MgBrI in P3m1, No. 156, two-dimensional structure, 1-layer-thick film | LDA | electron affinity χ: 2.84 eV
Li4AuCuSb2 in R3m, (11-20) surface, 11.3 Å film | r²SCAN | electron affinity χ: 3.28 eV
chalcopyrite CuInSe2 in I-42d, (110) surface, 4.1 Å film | PBEsol | electron affinity χ: 4.04 eV; vs measured: CuInSe2 (chalcopyrite, I-42d): electron affinity 4.58 eV (300 K)
SnO in Pmn2<sub>1</sub>, No. 31, two-dimensional structure, 4 monolayers | rev-vdW-DF2 | electron affinity χ: 3.46 eV; vs measured: SnO (P4/nmm): electron affinity 3.8 eV (printed film about 4 nm thick, UPS)
Bi<sub>4</sub>Sb<sub>2</sub>Te<sub>9</sub> in C2/m, No. 12, two-dimensional structure, 1-layer-thick film | r²SCAN+rVV10 | electron affinity χ: 4.33 eV
SnSi<sub>2</sub>Ge<sub>3</sub> (100) surface in I-4m2, No. 119, slab thickness 4.1 Å, H-passivated | HSE06@PBE | electron affinity χ: 3.00 eV
H2Cd2O2BrCl in P3m1, (11-20) surface, 9.2 Å film | HSE06 | electron affinity χ: 3.60 eV
ordered NbAs<sub>0.5</sub>P<sub>0.5</sub> (010) surface in Imm2, No. 44, film thickness 3.4 Å | PBE | electron affinity χ: 4.82 eV
PdTeSe (11-20) surface in P3m1, No. 156, film thickness 4.0 Å | PBE | electron affinity χ: 4.06 eV
In2BrI in Amm2, sheet, 3 layers | LDA (remark: doubtful) | electron affinity χ: 3.47 eV
SrBiS<sub>2</sub>F in P4/nmm, No. 129, two-dimensional structure, 2 monolayers | r²SCAN+rVV10 | electron affinity χ: 4.42 eV
TiGeO<sub>4</sub> (100) surface in Imm2, No. 44, film thickness 7.4 Å | PBEsol | electron affinity χ: 4.26 eV
TiVO<sub>4</sub> (010) surface in Pc, No. 7, film thickness 4.6 Å | PBE | electron affinity χ: 4.98 eV
wolframite-type ScNbO4 in P2/c, (001) surface, 7.6 Å film | PBEsol | electron affinity χ: 3.75 eV
NaBiSSe (11-20) surface in R3m, No. 160, film thickness 6.1 Å | PBEsol | electron affinity χ: 3.96 eV
MgTaNbO<sub>6</sub> (100) surface in P-42<sub>1</sub>m, No. 113, film thickness 7.1 Å | vdW-DF-cx | electron affinity χ: 5.06 eV
BiS<sub>2</sub> (001) surface in C2/m, No. 12, film thickness 13.2 Å | PW91 | electron affinity χ: 3.99 eV
In<sub>2</sub>GaAlSe<sub>6</sub> in Cm, No. 8, two-dimensional structure, 2 monolayers | rSCAN (remark: doubtful) | electron affinity χ: 4.24 eV
AgLiS (100) surface in Cmcm, No. 63, film thickness 4.5 Å | PBE0@PBE | electron affinity χ: 2.56 eV
ZrSiO<sub>4</sub> (110) surface in F-43m, No. 216, film thickness 8.8 Å | HSE06@PBE | electron affinity χ: 4.37 eV
theta-Al<sub>2</sub>O<sub>3</sub> (100) surface, film thickness 11.6 Å | PBEsol | electron affinity χ: 2.86 eV; vs measured: Al2O3 (phase not stated): electron affinity 1.35 eV
MoSSe in Imm2, No. 44, two-dimensional structure, 1-layer-thick film | PBE+D3(BJ) | electron affinity χ: 3.95 eV
TiSn<sub>2</sub>S<sub>4</sub>Se<sub>2</sub> in Cm, No. 8, two-dimensional structure, 2 monolayers | PBE+D3(BJ) (remark: doubtful) | electron affinity χ: 5.89 eV
Hf<sub>3</sub>TeSe<sub>2</sub>S<sub>3</sub>, two-dimensional structure | PBEsol | electron affinity χ: 5.08 eV
CdCl<sub>2</sub> in R-3m, No. 166, two-dimensional structure, 2 monolayers | LDA | electron affinity χ: 4.56 eV
ordered Cs<sub>0.25</sub>K<sub>0.75</sub>Cl (11-20) surface in R-3m, No. 166, film thickness 4.6 Å | PBE | electron affinity χ: 1.42 eV
SiS<sub>2</sub>, two-dimensional structure | PBE+D3 | electron affinity χ: 3.17 eV
LiSbSe2 in Cm, (010) surface, 11.2 Å film | HSE06@PBE | electron affinity χ: 4.31 eV
In<sub>2</sub>AlAs<sub>3</sub> (010) surface in Cc, No. 9, film thickness 12.8 Å | PBE | electron affinity χ: 4.17 eV
β-ZrNCl, two-dimensional structure, 1-layer-thick film | HSEsol | electron affinity χ: 4.50 eV
ordered Al<sub>0.5</sub>In<sub>0.5</sub>N (11-20) surface in R3m, No. 160, film thickness 6.6 Å | HSE06@PBE | electron affinity χ: 4.07 eV
CsI (110) surface in Fm-3m, No. 225, film thickness 8.3 Å | HSE06@PBE | electron affinity χ: 1.55 eV; vs measured: CsI (Pm-3m): electron affinity 0.1 eV